First-principles data

YFe5Ga7 (Imm2, no. 44) by DFT (r2SCAN) -> electrons per atom (filled shells, Ga 4p) 2.3, band centre from the Fermi level (filled shells, Ga 4p) -3.89 eV
Ba4ZnSi3 (Pmm2) by DFT (r2SCAN) -> electrons per atom (filled shells, Ba 5p) 6.0, band centre from the Fermi level (filled shells, Ba 5p) -14.08 eV, electrons per atom (filled shells, Zn 3d) 10, band centre from the Fermi level (filled shells, Zn 3d) -7.18 eV, electrons per atom (filled shells, Si 3p) 3.8, band centre from the Fermi level (filled shells, Si 3p) -1.90 eV
Sr2Pt2Sn (C2/c, no. 15) by DFT (r2SCAN) -> electrons per atom (filled shells, Pt 5d) 9.3, band centre from the Fermi level (filled shells, Pt 5d) -3.22 eV, electrons per atom (filled shells, Sn 5s) 1.6, band centre from the Fermi level (filled shells, Sn 5s) -7.65 eV, electrons per atom (filled shells, Sn 5p) 3.3, band centre from the Fermi level (filled shells, Sn 5p) -2.88 eV
TiVIrAl (F-43m, no. 216) by DFT (r2SCAN) -> electrons per atom (filled shells, Al 3p) 2.6, band centre from the valence band top (filled shells, Al 3p) -3.54 eV
Y6PtAs2Te3 (C2/m) by r2SCAN+rVV10 -> electrons per atom (filled shells, Y 4d) 2.0, electrons per atom (filled shells, Pt 5d) 9.0, band centre from the Fermi level (filled shells, Pt 5d) -3.70 eV, electrons per atom (filled shells, As 4s) 1.5, band centre from the Fermi level (filled shells, As 4s) -11.22 eV, electrons per atom (filled shells, As 4p) 4.0
Mg9Fe3Al8Si12O48 (P1, no. 1) by r2SCAN+U -> electrons per atom (filled shells, Fe 3d) 6.2, band centre from the valence band top (filled shells, Fe 3d) -3.22 eV, electrons per atom (filled shells, Al 3p) 0.7, band centre from the valence band top (filled shells, Al 3p) -6.08 eV, electrons per atom (filled shells, Si 3p) 0.9, band centre from the valence band top (filled shells, Si 3p) -5.90 eV
Sr2SnGeSe5 (Cmc2_1, no. 36) by r2SCAN+rVV10 -> electrons per atom (filled shells, Sn 5s) 1.8, band centre from the Fermi level (filled shells, Sn 5s) -5.71 eV, electrons per atom (filled shells, Sn 5p) 1.8, electrons per atom (filled shells, Ge 4s) 1.4, band centre from the Fermi level (filled shells, Ge 4s) -9.71 eV, electrons per atom (filled shells, Ge 4p) 2.3
MnPtSbO6 (C2/c, no. 15) by r2SCAN+U -> electrons per atom (filled shells, Sb 5p) 1.0, band centre from the valence band top (filled shells, Sb 5p) -5.86 eV, electrons per atom (filled shells, O 2p) 5.0, band centre from the valence band top (filled shells, O 2p) -3.83 eV
CeEuAl3O7 (Cmm2, no. 35) by r2SCAN+U -> electrons per atom (filled shells, Eu 4f) 6.9, band centre from the valence band top (filled shells, Eu 4f) -0.08 eV, electrons per atom (filled shells, Al 3p) 0.7, band centre from the valence band top (filled shells, Al 3p) -7.41 eV, electrons per atom (filled shells, O 2p) 5.1, band centre from the valence band top (filled shells, O 2p) -6.39 eV
ScHf3Zr4N8 (R-3m, no. 166) by DFT (r2SCAN) -> electrons per atom (filled shells, N 2p) 4.2, band centre from the Fermi level (filled shells, N 2p) -5.40 eV
C15H15NO3S (P-1) by r2SCAN+rVV10 -> electrons per atom (filled shells, N 2p) 3.9, band centre from the valence band top (filled shells, N 2p) -5.40 eV, electrons per atom (filled shells, S 3p) 1.5, band centre from the valence band top (filled shells, S 3p) -7.32 eV
Y5PdCu4 (P4/mmm) by DFT (r2SCAN) -> electrons per atom (filled shells, Y 4d) 2.2, band centre from the Fermi level (filled shells, Y 4d) -2.05 eV, electrons per atom (filled shells, Pd 4d) 9.3, band centre from the Fermi level (filled shells, Pd 4d) -3.44 eV, electrons per atom (filled shells, Cu 3d) 9.7, band centre from the Fermi level (filled shells, Cu 3d) -3.14 eV
Y4SnTe2Se (P2/m, no. 10) by r2SCAN+rVV10 -> electrons per atom (filled shells, Y 4d) 2.1, band centre from the Fermi level (filled shells, Y 4d) -3.20 eV, electrons per atom (filled shells, Sn 5s) 1.3, band centre from the Fermi level (filled shells, Sn 5s) -7.78 eV, electrons per atom (filled shells, Sn 5p) 3.2, band centre from the Fermi level (filled shells, Sn 5p) -2.06 eV
pyrochlore Pt2In2O7 by DFT (r2SCAN) -> electrons per atom (filled shells, O 2p) 4.9, band centre from the valence band top (filled shells, O 2p) -3.48 eV
Hf2TaSn (P4/mmm, no. 123) by DFT (r2SCAN) -> electrons per atom (filled shells, Sn 5p) 3.0, band centre from the Fermi level (filled shells, Sn 5p) -3.04 eV
Eu7Cl2F12 (P-6, no. 174) by DFT (r2SCAN) -> electrons per atom (filled shells, F 2p) 5.5, band centre from the valence band top (filled shells, F 2p) -7.72 eV
MgTa2Pt9 (P4/mmm, no. 123) by DFT (r2SCAN) -> electrons per atom (filled shells, Ta 5d) 3.8, band centre from the Fermi level (filled shells, Ta 5d) -4.65 eV, electrons per atom (filled shells, Pt 5d) 9.0, band centre from the Fermi level (filled shells, Pt 5d) -4.22 eV
Zr5Pd9P7 (Amm2) by DFT (r2SCAN) -> electrons per atom (filled shells, Zr 4d) 3.1, band centre from the Fermi level (filled shells, Zr 4d) -3.16 eV, electrons per atom (filled shells, Pd 4d) 9.2, band centre from the Fermi level (filled shells, Pd 4d) -3.68 eV, electrons per atom (filled shells, P 3p) 3.7, band centre from the Fermi level (filled shells, P 3p) -4.60 eV
Mg3ZnGa (C2/m, no. 12) by DFT (r2SCAN) -> electrons per atom (filled shells, Zn 3d) 10, band centre from the Fermi level (filled shells, Zn 3d) -7.66 eV, electrons per atom (filled shells, Ga 4s) 1.5, band centre from the Fermi level (filled shells, Ga 4s) -6.48 eV, electrons per atom (filled shells, Ga 4p) 3.5, band centre from the Fermi level (filled shells, Ga 4p) -2.80 eV
Sc6Ge2Te3S (C2/m, no. 12) by DFT (r2SCAN) -> electrons per atom (filled shells, Sc 3d) 1.8, band centre from the Fermi level (filled shells, Sc 3d) -2.68 eV, electrons per atom (filled shells, Ge 4s) 1.4, band centre from the Fermi level (filled shells, Ge 4s) -8.64 eV, electrons per atom (filled shells, Ge 4p) 3.4, band centre from the Fermi level (filled shells, Ge 4p) -2.15 eV
K2Ni(CO3)2·4H2O (P21/c) by r2SCAN+U+rVV10 -> electrons per atom (filled shells, K 3p) 6.0, band centre from the valence band top (filled shells, K 3p) -11.74 eV, electrons per atom (filled shells, Ni 3d) 8.2, band centre from the valence band top (filled shells, Ni 3d) -2.35 eV, electrons per atom (filled shells, H 1s) 0.4, band centre from the valence band top (filled shells, H 1s) -7.59 eV
K2TiTeSe2 (Cmcm, no. 63) by r2SCAN+rVV10 -> electrons per atom (filled shells, Te 5p) 4.8, band centre from the valence band top (filled shells, Te 5p) -1.45 eV, electrons per atom (filled shells, Se 4p) 4.8, band centre from the valence band top (filled shells, Se 4p) -2.44 eV
Li2PbOsCl8 (P-1, no. 2) by r2SCAN+rVV10 -> electrons per atom (filled shells, Pb 6s) 2.0, band centre from the valence band top (filled shells, Pb 6s) -7.09 eV, electrons per atom (filled shells, Pb 6p) 1.2, electrons per atom (filled shells, Os 5d) 6.1, band centre from the valence band top (filled shells, Os 5d) -3.58 eV, electrons per atom (filled shells, Cl 3p) 5.4
Cs2RbAu3Bi2 (R-3m, no. 166) by r2SCAN+rVV10 -> electrons per atom (filled shells, Cs 5p) 6.0, band centre from the valence band top (filled shells, Cs 5p) -9.17 eV, electrons per atom (filled shells, Rb 4p) 6.0, band centre from the valence band top (filled shells, Rb 4p) -12.40 eV, electrons per atom (filled shells, Au 5d) 9.8, band centre from the valence band top (filled shells, Au 5d) -3.34 eV
Sr2Mg16Ag (R3m, no. 160) by DFT (r2SCAN) -> electrons per atom (filled shells, Ag 4d) 9.9, band centre from the Fermi level (filled shells, Ag 4d) -4.82 eV
Na2AgScI6 (R3, no. 146) by r2SCAN+rVV10 -> electrons per atom (filled shells, Ag 4d) 9.9, band centre from the valence band top (filled shells, Ag 4d) -2.49 eV, electrons per atom (filled shells, Sc 3d) 1.6, electrons per atom (filled shells, I 5p) 5.5, band centre from the valence band top (filled shells, I 5p) -1.48 eV
La2Pt3ZnGa4 (P-4m2, no. 115) by DFT (r2SCAN) -> electrons per atom (filled shells, La 5d) 2.1, band centre from the Fermi level (filled shells, La 5d) -2.57 eV, electrons per atom (filled shells, La 4f) 0.2, band centre from the Fermi level (filled shells, La 4f) -1.86 eV, electrons per atom (filled shells, Pt 5d) 9.0, band centre from the Fermi level (filled shells, Pt 5d) -3.49 eV
W7Mo4Cr (P1) by DFT (r2SCAN) -> electrons per atom (filled shells, W 5d) 4.9, band centre from the Fermi level (filled shells, W 5d) -3.10 eV, electrons per atom (filled shells, Mo 4d) 5.2, band centre from the Fermi level (filled shells, Mo 4d) -3.07 eV, electrons per atom (filled shells, Cr 3d) 5.0, band centre from the Fermi level (filled shells, Cr 3d) -2.31 eV
Pd6Au5Ge (Immm) by DFT (r2SCAN) -> electrons per atom (filled shells, Pd 4d) 9.4, band centre from the Fermi level (filled shells, Pd 4d) -2.57 eV, electrons per atom (filled shells, Au 5d) 9.7, band centre from the Fermi level (filled shells, Au 5d) -3.95 eV, electrons per atom (filled shells, Ge 4s) 1.4, band centre from the Fermi level (filled shells, Ge 4s) -9.40 eV
KCoC4O4 (C2/c, no. 15) by DFT (r2SCAN) -> electrons per atom (filled shells, O 2p) 4.5, band centre from the valence band top (filled shells, O 2p) -6.16 eV
ZnNiAl4O8 (R3m, no. 160) by r2SCAN+U -> electrons per atom (filled shells, Zn 3d) 9.9, band centre from the valence band top (filled shells, Zn 3d) -4.55 eV, electrons per atom (filled shells, Ni 3d) 8.1, band centre from the valence band top (filled shells, Ni 3d) -3.07 eV, electrons per atom (filled shells, Al 3p) 0.7, band centre from the valence band top (filled shells, Al 3p) -4.53 eV
BaBiO(BO3) (C2/m, no. 12) by DFT (r2SCAN) -> electrons per atom (filled shells, B 2p) 1.0, band centre from the valence band top (filled shells, B 2p) -4.24 eV, electrons per atom (filled shells, O 2p) 5.0, band centre from the valence band top (filled shells, O 2p) -2.27 eV